Computed values

At the MACE-MPA-0 (machine-learned potential) level, TiSnSi2O8 (P3) shows a highest zone-centre vibration of the computed cell of 1125 cm⁻¹. At the DFT (PBEsol) level, TeMoO6 (P4mm) shows a highest zone-centre vibration of the computed cell of 955.7 cm⁻¹. At the DFT (PBE) level, MgZnO2 (P4/mmm) shows a highest zone-centre vibration of the computed cell of 483.6 cm⁻¹ and an energy of mixing from ZnO and MgO in the Fm-3m structure of -5.248 meV/atom. At the DFT (PBEsol) level, Br6 Cd1 Cs2 Hg1 (Fm-3m) shows a highest zone-centre vibration of the computed cell of 176.3 cm⁻¹. According to DFT (PBE), a 2D sheet of ordered PtSe1.5S0.5 has a highest zone-centre vibration of the computed cell of 309.6 cm⁻¹. At the DFT (LDA) level, rock-salt MgSe (remark: doubtful) shows a highest zone-centre vibration of the computed cell of 221.8 cm⁻¹. At the SevenNet-0 (machine-learned potential) level, Al3 Ga5 N3 Sb5 (P3m1) (remark: doubtful: it relaxed to a cell whose proportions differ from the given one's by over 8%) shows a highest zone-centre vibration of the computed cell of 613.6 cm⁻¹. At the DFT (PBEsol) level, Al1 Ga2 In2 N8 Y3 (Cm) shows a highest zone-centre vibration of the computed cell of 620.7 cm⁻¹ and a hole mass (harmonic mean over directions) of 1.123 m_e. According to DFT (PBEsol), delafossite CuAlO2 (R-3m) has a highest zone-centre vibration of the computed cell of 752.4 cm⁻¹. At the PET-OMAD-S (machine-learned potential) level, Si2SnGe (P-4m2) shows a highest zone-centre vibration of the computed cell of 372.2 cm⁻¹ and an energy of mixing from SiGe and SiSn in the F-43m structure of 28.26 meV/atom. According to PET-MAD-S 1.6+D3(BJ) (machine-learned potential), ordered Na0.5Li0.5Cl (P4/mmm) has a highest zone-centre vibration of the computed cell of 261.2 cm⁻¹. According to PET-OMAD-S (machine-learned potential), Ga2 In2 Se1 Te3 (Fmm2) has a highest zone-centre vibration of the computed cell of 234.1 cm⁻¹.